First-principles data

Formula & Symmetry & System & Method & Remark & Result \\
\hline
orthorhombic As3La2Pd4Te & No. 21 & Si on the As site (5-fold site), sublattice concentration 1/9 & PBEsol & - & density of electronic states g(E) within roughly 0.4 eV on either side of the Fermi level 0.433 states/eV per atom \\
trigonal niobium tungsten telluride (NbWTe4) & No. 164 & neutral Nb vacancy, 48-site supercell & r2SCAN+rVV10 & doubtful: the cells may differ in a second way, such as a distortion that only some of them made, so their differences needn't come from the stated change & density of electronic states g(E) within roughly 0.4 eV on either side of the Fermi level 0.390 states/eV per atom \\
tetragonal La-Rh-Au-Zn compound La2RhAu3Zn4 & No. 115 & neutral La-on-Au antisite (4-fold site), 30-site supercell & HSE06 & - & density of electronic states g(E) within roughly 0.4 eV on either side of the Fermi level 0.500 states/eV per atom \\
Hf3Ir2Au3 & P-62m & Li substituting for Au, 1 in 9 & r2SCAN & doubtful & density of electronic states g(E) within roughly 0.4 eV on either side of the Fermi level 0.452 states/eV per atom \\
WP2 & C2/m & Ta substituting for W, 1 in 12 & HSE06 & - & density of electronic states g(E) within roughly 0.4 eV on either side of the Fermi level 0.236 states/eV per atom \\
tetragonal Ir-Cu compound Ir3Cu & No. 123 & - & LDA & - & density of electronic states g(E) within roughly 0.4 eV on either side of the Fermi level 0.814 states/eV per atom \\
tetragonal W-Ru-Ni compound WRuNi2 & No. 123 & Pt on the Ru site, sublattice concentration 1/8 & r2SCAN & - & density of electronic states g(E) within roughly 0.4 eV on either side of the Fermi level 0.765 states/eV per atom \\
3R-NbSe2 & R3m & Bi substituting for Se (site 1 of 2), 1 in 32 & GFN1-xTB (tight binding) & doubtful: the cells may differ in a second way, such as a distortion that only some of them made, so their differences needn't come from the stated change & density of electronic states g(E) within roughly 0.4 eV on either side of the Fermi level 0.996 states/eV per atom \\
orthorhombic Nb-Mo-Pt compound Nb6Mo5Pt & No. 71 & - & r2SCAN+D3(BJ) & - & density of electronic states g(E) within roughly 0.4 eV on either side of the Fermi level 0.551 states/eV per atom \\
LaRuGeSi2 & I4mm & Lu substituting for La, 1 in 9 & r2SCAN & - & density of electronic states g(E) within roughly 0.4 eV on either side of the Fermi level 0.354 states/eV per atom \\
rhombohedral Mg-Pd-In compound MgPd3In3 & No. 166 & - & r2SCAN+SOC & - & density of electronic states g(E) within roughly 0.4 eV on either side of the Fermi level 0.386 states/eV per atom \\
monoclinic Ti-Ta-Al compound Ti4TaAl5 & No. 10 & neutral Al vacancy (site 1 of 3), 30-site supercell & HSE12 & - & density of electronic states g(E) within roughly 0.4 eV on either side of the Fermi level 0.482 states/eV per atom \\
monoclinic hafnium titanium nickel silicide (HfTiNiSi3) & No. 6 & - & PBEsol & - & density of electronic states g(E) within roughly 0.4 eV on either side of the Fermi level 0.671 states/eV per atom \\
CaPtPdGa2 & I-4m2 & neutral Pd vacancy, 25-atom cell & SCAN & - & density of electronic states g(E) within roughly 0.4 eV on either side of the Fermi level 0.419 states/eV per atom \\
orthorhombic iridium copper boride (IrCuB) & No. 43 & neutral Cu self-interstitial, 24-site supercell & optB88-vdW & - & density of electronic states g(E) within roughly 0.4 eV on either side of the Fermi level 0.251 states/eV per atom \\
ZrNb2Al & P4/mmm & - & OFR2 & - & density of electronic states g(E) within roughly 0.4 eV on either side of the Fermi level 0.944 states/eV per atom \\
orthorhombic Au-Cu compound AuCu5 & No. 65 & neutral Au vacancy, 36-site supercell & PBEsol & - & density of electronic states g(E) within roughly 0.4 eV on either side of the Fermi level 0.308 states/eV per atom \\
triclinic strontium nickel gold boride (SrNi10Au2B6) & No. 1 & distant pair & PBEsol & - & density of electronic states g(E) within roughly 0.4 eV on either side of the Fermi level 0.468 states/eV per atom; binding energy E_b of the defect pair (negative for attraction) 0.042 eV \\
Pd8Si2S & P-1 & neutral Si vacancy, 33-atom cell & HSE06 & - & density of electronic states g(E) within roughly 0.4 eV on either side of the Fermi level 0.330 states/eV per atom \\
ScPdNi4 & F-43m & - & HSE06 & - & density of electronic states g(E) within roughly 0.4 eV on either side of the Fermi level 0.665 states/eV per atom \\
monoclinic hafnium titanium niobium silicide (Hf2TiNbSi8) & No. 6 & - & OFR2 & - & density of electronic states g(E) within roughly 0.4 eV on either side of the Fermi level 0.363 states/eV per atom \\
trigonal C3GeSi3Sn & No. 156 & - & HSE12s & - & density of electronic states g(E) within roughly 0.4 eV on either side of the Fermi level 0.100 states/eV per atom \\
monoclinic pentatungsten trisilicide (W5Si3) & No. 15 & Zr on the W site (15-fold site), sublattice concentration 1/20 & AM05 & - & density of electronic states g(E) within roughly 0.4 eV on either side of the Fermi level 0.527 states/eV per atom \\
rhombohedral iron cobalt germanide (Fe6CoGe) & No. 166 & Cr on the Fe site (next to 3 Co, 10 Fe and 1 Ge), sublattice concentration 1/24 & r2SCAN & - & density of electronic states g(E) within roughly 0.4 eV on either side of the Fermi level 0.521 states/eV per atom; spin polarization ratio near the Fermi energy -16.26 %; total spin moment m_s of the cell 70.21 μB; largest on-site spin moment 2.950 μB \\